Formula, Space group, Method, Result
CsMoHP2O9, P21/c, r2SCAN + SOC, VB spin splitting 0.00 meV; α (VB spin splitting) 0.00 eV Å; spin-splitting energy ΔE (CB) 0.00 meV; spin-splitting strength α in the conduction band 0.00 eV Å
CaBiS2F, P4/nmm, r2SCAN + SOC, VB spin splitting 0.00 meV; α (VB spin splitting) 0.00 eV Å; spin-splitting energy ΔE (CB) 0.00 meV; spin-splitting strength α in the conduction band 0.00 eV Å
C23H32O6, P1, r2SCAN + SOC, VB spin splitting 2 meV; spin-splitting energy ΔE (CB) 0.00 meV
Rb3KCl4 (rubidium potassium chloride), Pm-3m, r2SCAN + SOC, VB spin splitting 0.00 meV; α (VB spin splitting) 0.00 eV Å; spin-splitting energy ΔE (CB) 0.00 meV; spin-splitting strength α in the conduction band 0.00 eV Å
C10H10Cl2N2Si, P-1, r2SCAN + SOC, VB spin splitting 0.00 meV; α (VB spin splitting) 0.00 eV Å; spin-splitting energy ΔE (CB) 0.00 meV; spin-splitting strength α in the conduction band 0.00 eV Å
C18H12N6NiS4, P-1, r2SCAN + SOC, VB spin splitting 0.00 meV; α (VB spin splitting) 0.00 eV Å; spin-splitting energy ΔE (CB) 0.00 meV; spin-splitting strength α in the conduction band 0.00 eV Å
BaCaGaF7, P2/c, r2SCAN + SOC, VB spin splitting 0.00 meV; α (VB spin splitting) 0.00 eV Å; spin-splitting energy ΔE (CB) 0.00 meV; spin-splitting strength α in the conduction band 0.00 eV Å
Tl4Si5O12, C2/c, r2SCAN + SOC, VB spin splitting 0.00 meV; α (VB spin splitting) 0.00 eV Å; spin-splitting energy ΔE (CB) 0.00 meV; spin-splitting strength α in the conduction band 0.00 eV Å
lanthanum aluminium oxide, I4/mcm, r2SCAN + SOC, VB spin splitting 0.00 meV; α (VB spin splitting) 0.00 eV Å; spin-splitting energy ΔE (CB) 0.00 meV; spin-splitting strength α in the conduction band 0.00 eV Å
C2HO2Cl3, P21/c, r2SCAN + SOC, VB spin splitting 0.00 meV; α (VB spin splitting) 0.00 eV Å; spin-splitting energy ΔE (CB) 0.00 meV; spin-splitting strength α in the conduction band 0.00 eV Å
K2CdHBr5, Cmc21, r2SCAN + SOC, VB spin splitting 0.00 meV; α (VB spin splitting) 0.08 eV Å; spin-splitting energy ΔE (CB) 0.00 meV
Sr5Se4S, I4/mmm, r2SCAN + SOC, VB spin splitting 0.00 meV; α (VB spin splitting) 0.00 eV Å; spin-splitting energy ΔE (CB) 0.00 meV; spin-splitting strength α in the conduction band 0.00 eV Å
wurtzite ammonium fluoride, -, r2SCAN + SOC, VB spin splitting 0.00 meV; spin-splitting energy ΔE (CB) 0.00 meV
AgRhS2, P21/m, r2SCAN + SOC, VB spin splitting 0.00 meV; α (VB spin splitting) 0.00 eV Å; spin-splitting energy ΔE (CB) 0.00 meV; spin-splitting strength α in the conduction band 0.00 eV Å
Li2CaZnF6 (lithium calcium zinc fluoride), R3, r2SCAN + SOC, VB spin splitting 2 meV; spin-splitting energy ΔE (CB) 0.00 meV
KBaSbS4, P21/m, r2SCAN + SOC, VB spin splitting 0.00 meV; α (VB spin splitting) 0.00 eV Å; spin-splitting energy ΔE (CB) 0.00 meV; spin-splitting strength α in the conduction band 0.00 eV Å
C32H40Cl4N2Pd, P-1, r2SCAN + SOC, VB spin splitting 0.00 meV; α (VB spin splitting) 0.00 eV Å; spin-splitting energy ΔE (CB) 0.00 meV; spin-splitting strength α in the conduction band 0.00 eV Å
Lu4Zr3O12 (lutetium zirconium oxide), P-1, r2SCAN + SOC, VB spin splitting 0.00 meV; α (VB spin splitting) 0.00 eV Å; spin-splitting energy ΔE (CB) 0.00 meV; spin-splitting strength α in the conduction band 0.00 eV Å
TiSn6F16 (titanium tin fluoride), C2/c, r2SCAN + SOC, VB spin splitting 0.00 meV; α (VB spin splitting) 0.00 eV Å; spin-splitting energy ΔE (CB) 0.00 meV; spin-splitting strength α in the conduction band 0.00 eV Å
C24H20Cl2O2, P-1, r2SCAN + SOC, VB spin splitting 0.00 meV; α (VB spin splitting) 0.00 eV Å; spin-splitting energy ΔE (CB) 0.00 meV; spin-splitting strength α in the conduction band 0.00 eV Å
TlSi3BO8, P-1, r2SCAN + SOC, VB spin splitting 0.00 meV; α (VB spin splitting) 0.00 eV Å; spin-splitting energy ΔE (CB) 0.00 meV; spin-splitting strength α in the conduction band 0.00 eV Å
SnIr2S5, P2/m, r2SCAN + SOC, VB spin splitting 0.00 meV; α (VB spin splitting) 0.00 eV Å; spin-splitting energy ΔE (CB) 0.00 meV; spin-splitting strength α in the conduction band 0.00 eV Å
ZnRh2Se4 (zinc rhodium selenide), Fd-3m, r2SCAN + SOC, VB spin splitting 0.00 meV; α (VB spin splitting) 0.00 eV Å; spin-splitting energy ΔE (CB) 0.00 meV; spin-splitting strength α in the conduction band 0.00 eV Å
ScWReO8 (scandium tungsten rhenium oxide), P3m1, r2SCAN + SOC, VB spin splitting 0.00 meV; spin-splitting energy ΔE (CB) 0.00 meV